Simulation summary

## Sn<sub>3</sub>Rh<sub>5</sub> in Cmmm
GAM results
density of states within about 0.4 eV of the Fermi level: 0.605 states/eV per atom

## In<sub>2</sub>NiY in Cmcm, nickel-site manganese, substitution level 1/8
PBEsol results
density of states within about 0.4 eV of the Fermi level: 0.532 states/eV per atom
spin polarisation near the Fermi level: -11.96 %
net spin moment of the cell: 2.892 μB
largest spin moment on one atom: 3.111 μB

## NbZr<sub>2</sub>Hf<sub>2</sub>S<sub>10</sub> in P-3m1, neutral antisite sulfur on the hafnium sublattice, 45-atom host supercell
r²SCAN results
density of states within about 0.4 eV of the Fermi level: 0.188 states/eV per atom

## Al<sub>5</sub>RuMo<sub>2</sub> in P4/mmm, neutral antisite aluminum on the molybdenum sublattice (next to 12 Al), 32-atom host supercell
TPSS results
density of states within about 0.4 eV of the Fermi level: 0.659 states/eV per atom

## In<sub>4</sub>IrCu in P4/mmm
HSE06 results
density of states within about 0.4 eV of the Fermi level: 0.344 states/eV per atom

## ZnAg<sub>2</sub>Mg in P4/mmm
HSE06 results
density of states within about 0.4 eV of the Fermi level: 0.239 states/eV per atom

## AlGaTi in I4<sub>1</sub>/amd
r²SCAN results
density of states within about 0.4 eV of the Fermi level: 0.412 states/eV per atom

## NbZr<sub>5</sub>HfN<sub>7</sub> in R3m, neutral antisite hafnium on the zirconium sublattice (site 4 of 5), 42-atom host supercell
TM results
density of states within about 0.4 eV of the Fermi level: 0.339 states/eV per atom

## PdRuZr<sub>4</sub> in P4/mmm
rVV10 results
density of states within about 0.4 eV of the Fermi level: 0.840 states/eV per atom

## SrTiPd6 in P4/mmm, neutral Pd vacancy (next to 8 Pd and 4 Sr), 32-atom cell
TM results
density of states within about 0.4 eV of the Fermi level: 0.611 states/eV per atom

## V<sub>3</sub>C<sub>2</sub> in Cmcm, vanadium-site titanium (4-fold site), substitution level 1/18
r2SCAN+rVV10 results
density of states within about 0.4 eV of the Fermi level: 0.458 states/eV per atom

## NbO (niobium(II) oxide) in Pm-3m, niobium-site scandium, substitution level 1/12
r²SCAN results
density of states within about 0.4 eV of the Fermi level: 0.300 states/eV per atom

## BiGa<sub>5</sub>Sr<sub>5</sub> in P-6m2, bismuth-site indium, substitution level 1/4
r²SCAN results
density of states within about 0.4 eV of the Fermi level: 0.275 states/eV per atom

## Sn<sub>2</sub>PtIrMg<sub>4</sub> in P-6m2
PBEsol results
density of states within about 0.4 eV of the Fermi level: 0.218 states/eV per atom

## TiNb3C3 in R3m
r²SCAN results
density of states within about 0.4 eV of the Fermi level: 0.471 states/eV per atom

## MgSc4C2S in P-6m2, neutral S-on-C antisite, 32-atom cell
HSE12 results
density of states within about 0.4 eV of the Fermi level: 0.345 states/eV per atom

## Fe5Ir7 in Cmmm
r²SCAN results
remark: not the ground state
density of states within about 0.4 eV of the Fermi level: 0.965 states/eV per atom
spin polarisation near the Fermi level: -5.27 %
shear modulus (Hill average): 51.61 GPa
Young's modulus (Hill average): 144.9 GPa
largest spin moment on one atom: 3.099 μB
Poisson's ratio (Hill average): 0.404

## In<sub>7</sub>CuLa<sub>2</sub> in P4mm, neutral indium vacancy defect (site 2 of 5), 30-atom host supercell
r²SCAN results
density of states within about 0.4 eV of the Fermi level: 0.368 states/eV per atom

## Ga<sub>2</sub>PtRh<sub>3</sub> in P2/m, neutral oxygen interstitial, 24-atom host supercell
SG4 results
density of states within about 0.4 eV of the Fermi level: 0.682 states/eV per atom

## LaGe<sub>5</sub> in Immm, germanium-site tin (10-fold site), substitution level 1/20
vdW-DF3-opt2 results
density of states within about 0.4 eV of the Fermi level: 0.424 states/eV per atom

## Zn<sub>8</sub>Ni<sub>4</sub>Y in C2/m
LDA results
density of states within about 0.4 eV of the Fermi level: 0.523 states/eV per atom

## Y7In2Se3 in C2/m
mBEEF results
density of states within about 0.4 eV of the Fermi level: 0.761 states/eV per atom

## In<sub>4</sub>Pt<sub>3</sub> in R-3m
rev-vdW-DF2 results
density of states within about 0.4 eV of the Fermi level: 0.422 states/eV per atom

## W<sub>4</sub>NbTa<sub>3</sub> in Pmmm, neutral antisite niobium on the tantalum sublattice (site 1 of 2), 32-atom host supercell
r²SCAN results
density of states within about 0.4 eV of the Fermi level: 0.734 states/eV per atom

## FeInF<sub>3</sub> in Pm-3m
r2SCAN-L results
density of states within about 0.4 eV of the Fermi level: 0.694 states/eV per atom
spin polarisation near the Fermi level: -100 %
largest spin moment on one atom: 3.674 μB

## BiCoO<sub>3</sub> (bismuth cobaltate) in Pnma
vdW-DF-cx results
density of states within about 0.4 eV of the Fermi level: 0.485 states/eV per atom

## Ba3MgAg2 in P4/mmm, neutral Ag-on-Mg antisite, 24-atom cell
r²SCAN results
density of states within about 0.4 eV of the Fermi level: 0.865 states/eV per atom

## Ag<sub>3</sub>RhCa<sub>4</sub> in R-3m, neutral calcium vacancy defect (next to 5 Ag, 6 Ca and 3 Rh), 32-atom host supercell
r²SCAN results
density of states within about 0.4 eV of the Fermi level: 0.428 states/eV per atom

## Mg4Au2In in R-3m, neutral Mg vacancy (10-fold site), 28-atom cell
MS1 results
density of states within about 0.4 eV of the Fermi level: 0.323 states/eV per atom

## ScYGe<sub>2</sub> in Pmc2<sub>1</sub>, neutral germanium vacancy defect (next to 2 Ge, 4 Sc and 3 Y), 32-atom host supercell
r²SCAN results
density of states within about 0.4 eV of the Fermi level: 0.519 states/eV per atom

## SnAlMg<sub>4</sub> in P4/mmm
r²SCAN results
density of states within about 0.4 eV of the Fermi level: 0.329 states/eV per atom

## anti-ThCr2Si2-type BiLa<sub>2</sub>O<sub>2</sub>, bismuth-site strontium, substitution level 1/5
r²SCAN results
density of states within about 0.4 eV of the Fermi level: 0.056 states/eV per atom